Simulation summary

compound  symmetry  system  theory  remark  net moment [μB per atom]
MnVCo6Ga4  C2/m  -  optB86b-vdW  -  0.52
RhNiCu2  Fm-3m  on the lattice of RhNiZn2  r²SCAN  -  0.35
CuRb2F5  P4/mmm, No. 123  -  r2SCAN+rVV10  not the ground state  0.24
SrRuTeO6  P312  -1.6% uniaxial strain along [0001]  BEEF-vdW  -  0.22
CeLi2CsCl6  R-3, No. 148  -  MGGAC  -  0.10
SnVS4  R3m  on the lattice of SnMoS4  optB88-vdW  -  0.15
Ru4NiCo3  Im-3m, No. 229  -  PBEsol  -  0.59
Zn6CuMn  P4/mmm, No. 123  +2% isotropic strain within the (001) plane  PBEsol  -  0.36